First-principles data

C7H10Al3FNO12P3 (P-1), self-trapped hole | r²SCAN+rVV10 | trapping energy 1.27 eV | level above valence band 2.82 eV | distortion energy 1.55 eV | hopping barrier 0.58 eV